{"compound": "PdReN2(20-21) slab", "space_group": "P6_3/mmc", "method": "r²SCAN", "surface energy γ [J m-2]": 2.57}
{"compound": "Li53N18H", "space_group": "P3m1", "system": "(10-10) surface", "method": "r²SCAN", "surface energy γ [J m-2]": 0.64}
{"compound": "Pb2(BF4)F3(12-1) slab", "space_group": "P-1", "method": "r²SCAN+rVV10", "surface energy γ [J m-2]": 0.33}
{"compound": "Ba2Sr3O(O2)4(101) slab", "space_group": "C2/m", "method": "r²SCAN", "surface energy γ [J m-2]": 0.34}
{"compound": "Th3Pd3Sb4(111) slab", "space_group": "I-43d", "method": "r²SCAN", "remark": "may be polar", "surface energy γ [J m-2]": 1.38}
{"compound": "Na23Sb7S31(11-1) slab", "space_group": "C2", "method": "r²SCAN", "surface energy γ [J m-2]": 0.24}
{"compound": "Ti2Pt2AlSb(101) slab", "space_group": "P-4m2", "method": "r²SCAN", "remark": "may be polar", "surface energy γ [J m-2]": 1.59}
{"compound": "Th2U2Hf5P10", "space_group": "P-1", "system": "(010) surface", "method": "r²SCAN", "surface energy γ [J m-2]": 1.17}